bcc Mo Σ5 (310)[001] symmetrical tilt grain boundary with H impurity, 0.78 nm² per solute atom
functional: DFT (PBEsol)
remark: the same calculation in r2SCAN missed its lab check
segregation energy from an interstitial site in bulk Mo (negative if bound) (most stable site): -0.85 eV

N at the coincidence interface of Mo(110) with N-terminated WC-type TaN(0001), solute coverage 1 atom per 1.05 nm², 15:14 coincidence cell, 0.4° rotation, TaN strained 1.4% and -0.7%
functional: DFT (PBEsol)
remark: not checked against measurements; an idealized interface, with no sites tried inside the TaN
segregation energy from an interstitial site in bulk Mo (negative if bound) (most stable site): -2.02 eV